We ran DFT (PBEsol) on Mg3Zn3S4Te2 (P3m1) and found that its lowest zone-center optical phonon frequency (negative if imaginary) is 21.99 cm⁻¹, its average κL at 300 K is 4.101 W m⁻¹ K⁻¹, its 300 K lattice thermal conductivity (LTC) transverse to the c axis is 5.185 W m⁻¹ K⁻¹ and its κl,avg (300 K, no isotope scattering) is 4.218 W m⁻¹ K⁻¹.
When Sc2PdCu2 (I4/mmm) is calculated with hybrid DFT (HSE06), the volume is 16.4 Å^3/atom.
When CuAlTe2 (I-42d, #122) (under 1 GPa pressure) is calculated with DFT (PBEsol), the computed band-gap energy is 1.23 eV. When CuAlTe2 (chalcopyrite, I-42d) at ambient pressure is measured, the band gap is 2.06 eV (300 K).
We ran hybrid DFT (HSE06) on YAuSTe (R-3m, #166) and found that its lowest zone-center optical phonon frequency (negative if imaginary) is -31.73 cm⁻¹.
We ran DFT (r2SCAN) on SrZnOTe (P6_3mc, #186) and found that its average κL at 300 K is 4.892 W m⁻¹ K⁻¹, its 300 K lattice thermal conductivity (LTC) transverse to the c axis is 6.169 W m⁻¹ K⁻¹, its c-axis component of the lattice thermal conductivity tensor at 300 K is 2.338 W m⁻¹ K⁻¹ and its κl,avg (300 K, no isotope scattering) is 4.979 W m⁻¹ K⁻¹.
We ran hybrid DFT (HSE06) on Mg4HgZnO6 (P-3m1) and found that its computed Eg (direct) is 2.604 eV and its median photon energy of the optical transitions is 10.55 eV.
We ran DFT (r2SCAN) on famatinite-type Cu3AsSe4 (+0.8% axial strain in the [001] direction) and found that its unit-cell parameter a is 5.549 Å, its lattice constant c is 11.14 Å, its D_calc is 5.628 g/cm^3, its mean NN distance is 2.394 Å, its d_min(Cu–first shell) is 2.382 Å and its distance from copper to the furthest atom in its first coordination sphere is 2.404 Å. Measurements on unstrained Cu3AsSe4 (I-42m) find a = 5.57, c = 10.957 Å (298 K) and a density of 5.61 g/cm³.
When Au2N2C2SO (Pm, #6) (+3% equibiaxial strain in (001)) is calculated with HSE06+D3, the computed band-gap energy is 3.06 eV.
When CaMg2PAs (P3m1, #156) is calculated with DFT (PBEsol), the static dielectric constant ε0 is 15.4.
We ran DFT-LDA on CsAlSeS (Ama2) (+1% uniaxial strain along [001]) and found that its volume is 33.0 Å^3/atom.
When YSc5N4 (C2/m, #12) is calculated with r2SCAN+rVV10, the average DOS within approximately ±0.4 eV of the Fermi level is 0.354 states/eV per atom and the formation energy referenced to the P-3m1 phases of Sc3N2 and Y3N2 is 35.77 meV per atom.
We ran DFT-LDA on Rb2ZrClI3Br2 (Cm, #8) (+2% axial strain in the [001] direction) and found that its volume is 34.3 Å^3/atom.